DFT results

InGaN₂ [Cm, No. 8], +0.5% strain applied along the [010] axis | PBE | hole conductivity effective mass (directional harmonic mean) 0.142 m0 | E_strain 0.194 meV per atom | applied uniaxial stress (σ > 0 for tension) 0.982 GPa
Zn2Cd2Se3Te [P3m1] | PBEsol | hole conductivity effective mass (directional harmonic mean) 0.191 m0 | G_Hill 18.98 GPa | Young's modulus E in the Hill approximation 50.93 GPa | single-crystal elastic constant C11 78.44 GPa | single-crystal elastic constant C12 41.90 GPa
Sn₂BiTaO₆ [Fm3̄m, No. 225] | r2SCAN | computed VBM–CBM gap 0.65 eV
GaSb [I-4m2], at 1 GPa | optB88-vdW | density of states within about 0.2 eV of the Fermi energy 0.416 states/eV per atom | mean Fermi speed 11.35 10⁵ m/s
Ti₄TaC₂N₃ [R3m, No. 160] | PET-MAD-S 1.6 (machine-learned potential) (remark: without LO-TO splitting) | top zone-centre optical mode 645 cm⁻¹
Heusler TiRu2Al [Fm-3m] | r2SCAN | density of states within about 0.2 eV of the Fermi energy 0.861 states/eV per atom | mean Fermi speed 3.423 10⁵ m/s
LaPt₂GeGa [Pmm2, No. 25] | PET-MAD-S 1.6 (machine-learned potential) (remark: without LO-TO splitting) | top zone-centre optical mode 202 cm⁻¹
ZrTiCu₂ [P4mm, No. 99], +1% biaxial strain parallel to (001) | PBE (remark: doubtful) | net magnetization 0.32 μB per atom
fcc Cu | rVV10 | single-crystal elastic constant C44 74.18 GPa; vs lab value: C44 75.3 GPa (cubic, single crystal, 298 K, adiabatic)
Nb₂WMoSe₈ [Imm2, No. 44], (010) biaxial strain, ε∥ = +3%, ε⊥ = 0 | PBE+D3(BJ) | mean distance to the closest neighbouring atom 2.584 Å | d_min(W–first shell) 2.562 Å | d_max from W to its first coordination shell 2.570 Å
Pb2HfTiO6 [P4mm] | AM05 (remark: doubtful: it includes the strain energy of another functional's geometry) | formation energy from the elements -2.50 eV/atom
cubic perovskite RbPbBr₃ | PET-OMat-S (machine-learned potential) | formation energy from the elements -1.38 eV/atom